non-crystalline InGaZnO4, O atom (bonded to 3 In and 1 Zn at 2.07 to 2.27 Å), defect-free quenched configuration #8 by LAK on r2SCAN geometries (remark: such values missed their lab check; a learned potential made the glass) -> C_Q(¹⁷O) 3.85 MHz